Computed values

BiSn4S5 (space group I4) / r²SCAN+rVV10 (remark: elastically unstable) / C11: 96.6 GPa / C12: 23.7 GPa / C13: 13.4 GPa / C33: 74.1 GPa / C44: -4.3 GPa / C66: 22.0 GPa
monoclinic BaPt2Si2 (space group C2/c) / r²SCAN (remark: metallic, and in good metals electrons carry most of the heat) / bulk/shear modulus ratio: 2.77 / P-wave velocity V_P: 4.29 km/s / shear wave velocity: 2.12 km/s / v_m: 2.37 km/s / θ_D: 254 K / glass limit of κ_lat: 0.61 W/m·K
trigonal CeCl6NaTl (space group P-31c) / r²SCAN+rVV10 / atomic volume: 31 A^3/atom
orthorhombic BaNaO9P3 (space group P2_12_12_1) / HSE / theoretical bandgap energy: 7.5 eV
rhombohedral O6ScY3 (space group R-3) / r²SCAN / C15: 9.3 GPa
tetragonal AuBaGaGe2 (space group I-4m2) / r²SCAN / formation energy from the elements: -0.5 eV per atom
trigonal CHfSZr (space group P-3m1) / r²SCAN / theoretical bandgap energy: 0.0 eV
tetragonal SrYZn2 (space group P4/mmm) / r²SCAN / atomic volume: 26 A^3/atom